Computed values

Calculations on Sn-doped AlN (P63mc, 6.25% of Al sites substituted, 3.0×10²¹ cm⁻³) (periodic array of neutral dopants, at the undoped r2SCAN lattice, no spin-orbit coupling) with r2SCAN meta-GGA (remark: not checked against measurements; its carriers are neither clearly free nor bound) yield a mean energy of the minority-spin Sn p level in the conduction band (above the valence band edge) of 5.77 eV, a bottom of the minority-spin Sn p level in the conduction band (above the valence band edge) of 5.33 eV, a top of the minority-spin Sn p level in the conduction band (above the valence band edge) of 6.45 eV, a filling of the minority-spin Sn p level in the conduction band of 0.0 % and a share on Sn of the minority-spin Sn p level in the conduction band of 29 %.